Compound	Symmetry	Case	Method	Remark	Result
NH<sub>3</sub>* dissociation to NH<sub>2</sub>* and H* on the Al/Co-terminated CoAl(110) surface at a preadsorbed I coverage of 3.3 nm⁻²	-	simulation cell of 0.91 nm² in the surface plane	harmonic transition-state theory on optB88-vdW//rev-vdW-DF2	the same calculation in rev-vdW-DF2 missed its lab check on clean surfaces' barriers; any barrier to entering the layer is left out	common logarithm of the reaction probability per surface collision from the gas phase at 300 °C, layer blocking not included -1.8
cubic yttria	Ia-3	Cu atom occupying an Y lattice site, charge -1, spin 1/2, on the Y site with 6 O at a mean 2.28 Å, about C1 symmetry, nucleus: Y with 6 O at 2.24 to 2.37 Å, 3.33 Å from the atom with the most spin	HSE	hardly checked against measurements for such a metal; the isotropic part lacks core polarization	⁸⁹Y Fermi contact coupling a<sub>iso</sub> 1.08 MHz; A<sub>dip</sub>(⁸⁹Y) (A∥ = A<sub>iso</sub> + 2A_dip) -0.17 MHz
amorphous In-Zn oxide (In:Zn = 1:5)	-	mean spectrum of 8 random O atoms, defect-free, quenched sample 4, 1 eV broadening, energy scale calibrated to ZnO's measured peak	r²SCAN with half a core hole	such values missed their lab check; a learned potential made the glass	O K-edge absorption onset at a cross section of 0.25 Mb 531.59 eV; O K-edge absorption centroid position in the 528–548 eV window 538.88 eV; location of the 1st of 2 maxima in the O K-edge absorption cross-section 535.2 eV; photon energy of O K-edge absorption peak 2 of 2 538.2 eV
single Sr atom on free-standing monolayer 1H-MoS<sub>2</sub> doped with O at both S sites of one column	-	-	rev-vdW-DF2 on r²SCAN+rVV10 geometries	the same calculation in r2SCAN+rVV10 missed its lab check; may not be converged	E<sub>sheet</sub> + E<sub>free</sub> atom − E<sub>sheet</sub>+atom at the most stable site 1.98 eV; energy of the transition state for crossing the sheet, with the free atom as zero 4.98 eV; most favorable site energy, adatom on the perfect sheet as reference -0.68 eV; saddle-point energy for permeation through the sheet, relative to an adatom on the pristine sheet 6.28 eV
amorphous HfO<sub>2</sub> after 2.5 per nm² O-to-2 Br replacements on the bare surface	-	recoil ejection of HfBr from the surface, collective outward surface-normal recoil of 20.29 eV on HfBr with its co-shared ligands, 3 Hf-O, 3 Hf-Br and 1 Br-Hf substrate bonds, Hf 1.62 Å below the highest atom, 1.19 nm² cell, 0 K, one trajectory, ejecta = kicked atoms and ligands that came along, less those that separated	r²SCAN molecular dynamics	a learned potential made the glass	Δz of the departing fragment at 14.57 fs 0.55 Å; Δz of the departing fragment at 29.11 fs 1.06 Å; Δz of the departing fragment at 44.16 fs 1.53 Å; Δz of the departing fragment at 62.25 fs 2.04 Å; Δz of the departing fragment at 80.79 fs 2.51 Å; Δz of the departing fragment at 104.98 fs 3.04 Å
Ru(PhEt)(chd) adsorbed on Ru(10-15) precovered with 5.9 O per nm²	-	1.69 nm² cell, PhEt: ethylbenzene, chd: 1,3-cyclohexadiene	optB88-vdW//rev-vdW-DF2	the same calculation in rev-vdW-DF2 missed its lab check on clean surfaces; a bond is so stretched that an adsorbate may be little more than its pieces; the layer rearranges into a higher form than its reference, and a lower one may exist; the search may have missed a lower arrangement of the layer	adsorption energy, with more negative values meaning stronger binding -3.34 eV
α-Al2O3	R-3c	F on O's site next to F on O's site, charge -1, spin 1/2, about C1 symmetry, nucleus: O with 4 Al at 1.80 to 2.06 Å, 2.97 Å from the atom with the most spin	HSE	this charge is never the stable one; the sign means little, as η is near 1	oxygen-17 quadrupole coupling constant (QCC) 2.34 MHz; asymmetry parameter η 0.95
α-cristobalite SiO2(101) with 4.9 single silanols per nm²	-	band of the torsion of OH bonded to Si (2 modes per cell) at the reacting site after the step O-H* + Hf(OMe)4 → O-Hf(OMe)3* + MeOH, 1.6 nm² cell	r²SCAN+rVV10	not checked against measurements; the product may have lower forms	per-cell infrared absorption intensity for light polarized normal to the surface 13 km/mol
the gas-phase ligand exchange NbCp(CO)4 + Al(CH3)3 → Nb(CH3)(CO)4 + Al(CH3)2Cp	-	-	r²SCAN-D4//ωB97X-D3(BJ)	not checked against measurements	heat of reaction ΔH at 298 K 231.5 kJ/mol
protolytic elimination of CH<sub>4</sub> from Sn(CH<sub>3</sub>)(OH)<sub>3</sub> + H<sub>2</sub>O to form Sn(OH)<sub>4</sub> in the gas phase	-	-	r²SCAN-D4//ωB97X-D3(BJ)	-	heat of reaction ΔH at 298 K -33.0 kJ/mol
reaction of [Zr(OH)<sub>4</sub>(H<sub>2</sub>O)<sub>2</sub>] with C<sub>3</sub>H<sub>7</sub>NO<sub>2</sub> in water to give [Zr(C<sub>3</sub>H<sub>7</sub>NO<sub>2</sub>)(OH)<sub>4</sub>(H<sub>2</sub>O)] and H<sub>2</sub>O	-	ligand, in any protonation state: β-alaninate	r²SCAN-D4/SMD//B3LYP-D4 with 12 explicit outer waters	not checked against measurements, and ωB97M-V/SMD's mean absolute error on binding constants is 2.5 log units	log_10 K (25 °C) 3.4
the aqueous cleavage of the Si-O bond of Si(CH2CH2CF3)(OH)2-OSiH3 (a cluster model of a low-k film or a silane's monolayer) by HF with H3O⁺	-	3 further explicit waters, etchant at 1 mol/L, its parts already together, associative path	ωB97M-V/SMD//B3LYP-D4	this method missed its lab check; in ωB97M-V/SMD it lies below a neighboring minimum, so is no barrier from that side	Gibbs free energy of TS3 (H transfer) relative to the separated reactants at 25 °C 44.8 kJ/mol
cubic scandium trialuminide	Pm-3m	L12 phase, under P = −2 GPa, tensile loading along [100], remaining stress components relaxed, stress and strain referred to the hydrostatic state	r²SCAN	past the first instability in r2SCAN	volume change at 27.5% tensile strain 20.2 %; volume change at 30% tensile strain 22.2 %; volume change at 32.5% tensile strain 24.1 %; volume change at 35% tensile strain 25.8 %
non-polar orthorhombic (Pbcn) ZrO2 with Se on 3.12% of the anion sites	-	Zr<sub>32</sub>O<sub>62</sub>Se<sub>2</sub> cell at its equilibrium lattice parameters	r²SCAN+rVV10	-	Bader charge of Zr (average) 2.67 e; Bader charge of O (average) -1.34 e; Bader charge of Se (average) -1.07 e
initially bare Si(111), with adatoms and rest atoms (2×2), after adsorbing 1.3 F per nm²	-	removal of one surface atom as SiF2(g), 1.53 nm² cell	HSE06//r²SCAN+rVV10	not checked against measurements; an upper bound	energy cost of removal at the easiest site found, with any ligands abstracted from the surface 3.62 eV
the reaction SiH3CH3* → CH3* + SiH3* on Si-terminated tetragonal MoSi2(112) precovered with 19.4 Mo per nm²	-	1.24 nm² cell	optB88-vdW//rev-vdW-DF2	the same calculation in rev-vdW-DF2 missed its lab check on clean surfaces' barriers; the surface itself rearranges; the layer rearranges into a lower form than its reference; an adsorbed state may be short-lived	E<sub>a</sub>,rev (from separately adsorbed products) 1.53 eV
aqueous equilibrium [Cu(CN)2(H2O)]⁻ + CN⁻ ⇌ [Cu(CN)3]²⁻ + H2O	-	ligand, in any protonation state: cyanide	r²SCAN-D4/SMD//B3LYP-D4 with no outer waters	the same calculation in ωB97M-V/SMD missed its lab check; the method's mean absolute error on like measurements is 10.1 log units	common logarithm of the equilibrium binding constant at 25 °C 9.4
hexagonal molybdenum monocarbide	P-6m2	F diffusing interstitially, path involves C kick-out, forming F_C	r²SCAN+rVV10 on rescaled r²SCAN geometries	not checked against measurements	migration barrier for 3D diffusion without ZPE correction 2.72 eV; 3D diffusion barrier with r2SCAN zero-point correction 2.68 eV
protolytic elimination of HCl from MoOCl<sub>3</sub>F + HF to form MoOCl<sub>2</sub>F<sub>2</sub> in the gas phase	-	-	ωB97X-D3(BJ)	-	entropy of the singlet transition state relative to the separated reactants at 298 K and 1 bar -148.1 J/(mol K); ZPE(TS) − ΣZPE(isolated reactants) for the singlet path -2.1 kJ/mol
HfZrO4	Cmmm	Co on Hf's site	HSE	this method missed its lab check on levels	FWHM at 300 K of the luminescence from electron capture by a centre of charge -1 0.70 eV
single W adatom on the Al_0.75Pt_0.25 top layer of Al(111)	-	-	RPBE	the same calculation in r2SCAN+rVV10 missed its lab check on metal adatoms; a lower site may have been missed; the adatom is metastable, as it's lower once it enters or rearranges the surface; the added element's arrangement is assumed	adatom adsorption energy, E<sub>ads</sub> = E(slab+atom) − E(slab) − E(atom) -3.520 eV
NbSi2	P6222	dissolved Na, rich limits set by the pure elements or spontaneous vacancies, ignoring other compounds	RPBE on r²SCAN geometries	not checked against measurements	activation energy for interstitial diffusion at equilibrium under Nb-rich conditions, referenced to the most stable site 4.20 eV; activation energy for interstitial diffusion at equilibrium under Si-rich conditions, referenced to the most stable site 4.14 eV
1T-hafnium disulphide	-	Cu atom occupying a Hf lattice site	HSE	a lower state may be missing; this method missed its lab check on levels	zero-phonon energy for electron capture at a centre of charge -1 1.06 eV; d<sub>FC</sub> (electron capture, initial charge state -1) 0.51 eV; mean energy of the phonons coupled to electron capture by a center of charge -1 30 meV; lower limit of the Huang-Rhys parameter for electron capture at q = -1 17.1; classical activation energy for non-radiative electron capture by a centre of charge -1 0.15 eV; PL peak position for radiative electron capture by the -1 charge state 0.56 eV
H<sub>12</sub>Si<sub>108</sub> model of a-Si:H with 10% H	-	reaction Si-Si + H2S → Si-SH + H-Si of one molecule with one Si-Si bond, at one 2.45 Å bond picked for a low product, with the attacked Si bonded to 1 H and 3 Si, and the leaving Si to 4 Si at angles of 109°, 119° and 122° to the bond	transition-state theory on r²SCAN+rVV10	not checked against measurements; a learned potential made the glass; other bonds change too; may be several orders of magnitude too high; no tunnelling or back reaction	log10 rate coefficient (s⁻¹, molecule already at the bond, 25 °C) -14.7